Computed values

When PuTh₂La₂ (I4/mmm) is calculated with r2SCAN+rVV10, the compression modulus is 35 GPa.
When TiBaAs₂ (P4/nmm) is calculated with r²SCAN, the DOS at the Fermi level is 0.06 per eV per atom.